tetragonal TiSrO3 (I4/mcm), silver-on-titanium substitution (AgTi), charge -1, spin 1, about C1 symmetry, nucleus: Ti with 6 O at 1.84 to 2.06 Å, 3.9 Å from the atom with the most spin, mean of 3 alike by r2SCAN on HSE06 geometries (remark: not checked against measurements; some of the distortion may be the host's own) -> ⁴⁷Ti QCC -15.0 MHz
rutile TiO2, gallium-on-titanium substitution neighboring interstitial hydrogen (Ga_Ti–H_i), charge -1, spin 1/2, about C1 symmetry, nucleus: Ti with 6 O at 1.86 to 2.05 Å, 2.88 Å from the atom with the most spin by PBEsol on HSE06 geometries (remark: not checked against measurements) -> ⁴⁷Ti QCC 20.8 MHz
4H-SiC, phosphorus-on-silicon substitution neighboring a titanium-on-silicon substitution (PSi–TiSi), 4H polytype, charge 0, spin 1/2, on the quasi-cubic site of Si and the quasi-cubic site of Si, about C1 symmetry, nucleus: Ti with 4 C at 2.02 to 2.11 Å, part of the defect and with the most spin by DD-PBE0 on HSE06 geometries (remark: not checked against measurements) -> ⁴⁷Ti QCC 27.6 MHz
monoclinic HfO2 (P21/c), sulfur-on-oxygen substitution neighboring a titanium-on-hafnium substitution (SO–TiHf), charge -2, spin 1, on the O site with 3 Hf at a mean 2.08 Å, about C1 symmetry, nucleus: Ti with 6 O at 2.16 to 2.31 Å and 1 S at 2.33 Å, part of the defect and with the most spin by PBEsol on HSE06 geometries (remark: not checked against measurements) -> ⁴⁷Ti QCC -35.6 MHz